| Compound | Symmetry | System | Theory | Remark | Result |
|---|---|---|---|---|---|
| amorphous SiO2 with 4.1 OH per nm² | - | etch step (*O)2SiF2 + H2(g) → (*O)SiHF2 + *OH (H2 breaking the Si-O back bond; once the site has reacted with 1 HF), at the Si that starts bonded to F at 1.57, F at 1.58, O at 1.60 and O at 1.61 Å, whose 1.61 Å bond breaks, 1.45 nm² cell | transition-state theory on RPBE//r2SCAN+rVV10 | r2SCAN+rVV10 missed its lab check on barriers; one patch of a glass that a learned potential made; one site of one small amorphous model; the surface is metastable, as it has a lower form | decadic logarithm of the barrier-crossing frequency per vacant site in s⁻¹ from the gas at 1 Torr and 25 °C -39.0; decadic logarithm of the barrier-crossing frequency per vacant site in s⁻¹ from the gas at 1 Torr and 250 °C -20.6; decadic logarithm of the barrier-crossing frequency per vacant site in s⁻¹ from the gas at 1 Torr and 600 °C -10.8 |
| a Si dangling bond (backed by three C) with added SH near the interface of SiO2 on the polar faces of 4H-SiC | - | 0.8 Å into the 4H-SiC from interface 1, the Si face, (0001), of 4H-SiC against SiO2 | HISS | one site in one model; the site was built around H, so may be tight; a lower structure may be missing; the passivant also bonds to other atoms; not checked against measurements | passivation reaction energy (negative if exothermic) exchanging atoms with orthorhombic S8 and H2 molecules (Fermi level at mid-gap of 4H-SiC) -0.32 eV; passivation reaction energy (negative if exothermic) from H2S, releasing 1/2 H2 (Fermi level at mid-gap of 4H-SiC) 0.18 eV |
| Mo3B2 | P4/mbm | (101) single crystal, transport along [010], fully diffuse surface scattering (p = 0) | r2SCAN + a Boltzmann size-effect model | not checked against measurements; its bulk resistivity comes from a calculation that missed its lab check | 295 K resistivity of a square nanowire, 5 nm × 5 nm cross-section 35.3 micro-ohm cm; 295 K resistivity of a square nanowire, 10 nm × 10 nm cross-section 26.7 micro-ohm cm; 295 K resistivity of a square nanowire, 20 nm × 20 nm cross-section 22.6 micro-ohm cm |
| Si-terminated hexagonal MoSi2(10-11) with adsorbed CH2CCH | - | - | rev-vdW-DF2 | - | q_Bader(ads) -1.70 e; ΔΦ_ads at an area of 1.07 nm² per adsorbate -0.32 eV; top harmonic vibrational frequency of the adsorbed species 3107 cm⁻¹ |
| CaF2 | Fm-3m | Ni-on-Ca substitution | DD-RSH-CAM | this charge state isn't settled | shortest Ni–F bond length, q = 0 2.11 Å; off-centre displacement of the Ni atom at charge 0 0.00 Å; shortest Ni–F bond length, q = -1 2.02 Å; off-centre displacement of the Ni atom at charge -1 1.06 Å; shortest Ni–F bond length, q = -3 2.19 Å; off-centre displacement of the Ni atom at charge -3 1.05 Å |
| complexation reaction [B(OH)3] + C6H8O7 ⇌ [B(C6H6O7)(OH)(H2O)] + H2O in aqueous medium | - | ligand, in any protonation state: citrate | r2SCAN-D4/SMD//B3LYP-D4 with no outer waters | not checked against measurements, and ωB97M-V/SMD's mean absolute error on binding constants is 8.1 log units | log10(Keq) at T = 25 °C -3.1 |
| IrSi | Pnma | vacancies created by randomly removing Si atoms, 6.0 defects per 100 lattice sites, i.e. 12% of the Si sublattice | GGA-PBEsol | a cell changed shape, which a film might not allow | DOS at EF 0.29 states/(eV atom) |
| Nb,N-codoped monoclinic HfO2 (P21/c) with Nb on 6.25% of cation sites and N on 3.12% of anion sites | - | zero pressure, one Hf30Nb2O62N2 SQS | r2SCAN+rVV10 | not checked against measurements | ΔE relative to the polar Pca2_1 phase -52.7 meV per formula unit |
| o-HfO2 | Pca2_1 | C-on-O substitution adjacent to a H interstitial defect, charge -3, at a 4-fold site of O, C1 symmetry, local vibrational mode: the highest of 4 | r²SCAN | - | vibrational frequency in the harmonic approximation 1520 cm⁻¹; ω_harm (defect H → D) 1088 cm⁻¹ |
| anatase-phase TiO2 with 1 Pb substituted for Ti and 2 H inserted interstitially in a cell of 8 formula units | - | minimum-energy configuration among those examined, symmetry P2, at zero applied stress, ideal anatase axes ordered a ≤ b | GGA-PBEsol | not checked against measurements; includes local shifts around the defects | average polar shift of Ti in the a direction 0.029 Å; site-averaged Ti polar displacement δb 0.029 Å; average polar displacement of Ti along c 0.000 Å; point-charge polarization with formal ionic charges 3.3 μC/cm2 |
| gas-phase reaction BH2(nPr) → BH3 + propene | - | - | ωB97M(2)//ωB97M-V | the same calculation in ωB97M-V missed its lab check; the saddle lies below the separated products | ΔH‡ (298 K), one step 80.1 kJ mol⁻¹ |
| hydroxylated wurtzite ZnO(0001) surface with a bridging OH density of 5.6 nm⁻² | - | reaction O-H* + MoO2Cl2 → O-MoO2Cl* + HCl (first ligand exchange), A = 1.08 nm² per surface cell | HSE06-D3(BJ)//r2SCAN+rVV10 | r2SCAN+rVV10 missed its lab check on barriers; a higher saddle may lie on the way; the polar slab has an unscreened field | TS energy vs. separated reactants -1.82 eV; reverse barrier from the adsorbed products 0.30 eV |
| reaction cyclo[C(CH3)CH2CH2CHCH]* → MeCpH* + H* on Ir(211) | - | MeCpH: 1-methylcyclopentadiene | rev-vdW-DF2 | not checked against measurements | reaction energy with each species adsorbed separately -0.83 eV |
| low-density non-crystalline InGaZnO4 (mass density 5.53 g/cm³) | - | O atom (bonded to 1 In and 2 Ga; 3.50 Å from the defect) at an O vacancy holding one H (charge +1; as H on metal; the missing O was bonded to 2 In and 1 Ga; nearest metals In at 2.1 Å, In at 2.2 Å, Ga at 2.9 Å, Zn at 3.8 Å and Zn at 4.1 Å) | r²SCAN | not checked against measurements; a learned potential made the glass; without the cell's charged background, about 0.2 eV higher per unit of positive charge; with the core hole its sign may differ | O 1s BE shift (initial state only) vs. mean O BE of the defect-free film 0.07 eV; initial-state contribution to the O 1s binding energy shift, referenced to the same atom with no defect present -0.06 eV |
| an SnS-type monolayer of GeS | - | at +4% biaxial strain, uniform polarization reversal at fixed lattice | HSE06 on r2SCAN+rVV10 geometries | not checked against measurements; not at this method's own saddle | E_barrier (polarization switching) 652.43 meV per 4-atom cell |
| bixbyite In2O3 | Ia-3 | F-on-O substitution, charge +1, C1 symmetry, atom: the defect's F, with 4 In and 2 O as neighbours | PBEsol at r2SCAN's lattice | - | Einstein frequency along the stiffest axis (all other atoms fixed) 353 cm⁻¹ |